First-principles data

Calculations on the point defect In_Al in alpha-Al₂O₃ (M_tot = 1 μ_B at q = +1, M_tot = 0 μ_B at q = 0) with r²SCAN (remark: one charge would lose its carrier to a band; depends on the cell's size; this method missed its lab check) yield an ε(+1/0) − Ev of -0.10 eV and an Ec − ε(+1/0) of 7.25 eV.
Calculations on In on Hf's site next to interstitial H in monoclinic HfO2 (P21/c) (net spin 1 μB at charge -1 and 0 μB at charge -2, in a metastable form at charge -2) with HSE (remark: one charge is never the lowest (negative U); the pair isn't bound at some charges; one charge would lose its carrier to a band) yield an ε(-1/-2) − Ev of 5.77 eV and an Ec − ε(-1/-2) of -0.05 eV.